* SiMe4 adsorbed on a free monolayer of MoS2, molecular adsorption, coverage 0.72 nm⁻²: r2SCAN+rVV10 shortest nonbonded distance from adsorbate H to surface S 2.99 Å